Computed values

At the r²SCAN+U level, Na4CuO3 [#9] shows a thermal-conductivity-weighted median phonon mean free path Λ_50 at 300 K (Boltzmann transport, r2SCAN with Hubbard U) of 1.6 nm, a Γ_4ph/Γ_total of heat-carrying phonons at 300 K (r2SCAN+U, BTE) of 26.0 % and a ratio of polycrystalline (50 nm grains) to single-crystal lattice thermal conductivity at 300 K in r2SCAN+U of 93.9 %.
At the DFT (r2SCAN) level, KNaLaTaO5 [P4/nmm] shows a K_0 of 80 GPa.
According to DFT (r2SCAN), Lu3Sb2Se [#71] has a volume of 26.1 A^3/atom.
According to DFT (r2SCAN), YSc(BO3)2 [#148] has a shear modulus G of 70 GPa and a modulus of elasticity in tension of 184 GPa.
According to revTPSS, Ta5W [C2/m] has a heat of formation of -0.03 eV atom⁻¹.
At the Meep, on r²SCAN+U with the gap of HSE06 level, Gd3CuO6 [P-1] shows an extinction ratio of the wire-grid polariser at a wavelength of 365 nm of 9.6 dB and a WGP transmittance at 365 nm of 76 %.
According to DFT (r2SCAN), Cu2ZnSnTe2Se2 [#5] has a r2SCAN electron-phonon coupling constant λ at a doping of 0.1 holes per atom of 0.22, an Allen–Dynes log-average phonon frequency (0.1 holes/atom, r2SCAN) of 9.8 meV, a superconducting T_c from an anisotropic r2SCAN calculation at a hole concentration of 0.1 per atom of 0.0 K and a r2SCAN superconducting transition temperature at a doping of 0.1 holes per atom of 0.0 K.
At the DD-RSH-CAM with spin-orbit coupling level, Ga2Si4O11 [P-1] shows a calculated band gap E_g of 8.49 eV.
At the phonons at Γ and the response to a field (r²SCAN) level, Na2AuSb [#63] shows a static relative permittivity supplied to AMSET of 20.7 and an effective polar optical phonon energy of 17 meV.
At the DFT (r2SCAN) level, MgSbO3 [R3] shows a K_0 of 127 GPa.
According to DFT (r2SCAN), the Rh2ZrSi (201) surface [#62] has an E_surf of 2.15 J m-2.
According to r²SCAN, from the optical spectrum, Sc3Ni2Zn9 [Immm] has a plasma frequency of the conduction electrons of 4.14 eV.
According to Boltzmann equation in r²SCAN, LaMnSbO6 [#163] (temperature: 300) has a mean relative phonon linewidth at 300 K (BTE, r2SCAN) of 1.03 % and a ratio of coherence conductivity κ_c to total lattice thermal conductivity κ_L at 300 K (BTE with the r2SCAN functional) of 4.26 %.
According to r²SCAN+rVV10, Hg2Tl7 [C2/m] has a net magnetization of 0.00 μB/atom.
At the Boltzmann equation in the hybrid HSE06 level, BeAl2SiN4 [#121] shows a relative weight of the Wigner coherence term in κ_lat at 300 K (BTE with the HSE06 hybrid functional) of 0.24 %, an anisotropy factor κ_lat(max)/κ_lat(min) at T = 300 K from the BTE with the HSE06 hybrid functional of 1.18, a LTC in the most thermally resistive direction at 300 K from the phonon Boltzmann equation at the HSE06 level of 107.64 W/m-K, a mean frequency-normalised phonon linewidth at 300 K from HSE06 Boltzmann transport of 0.24 %, an average lattice thermal conductivity at 300 K from the Boltzmann transport equation (HSE06) of 113.97 W/m-K and an orientation-averaged phonon thermal conductivity at 300 K for a crystallite size of 20 nm, calculated with the HSE06 hybrid functional of 20.5 W/m-K.
At the r²SCAN+rVV10 level, CsKAg2Te2 [#164] shows a mass density of 5.30 g cm⁻³, an energy above the convex hull of competing phases of -1 meV per atom and an atomisation energy per atom of 2.93 eV atom⁻¹.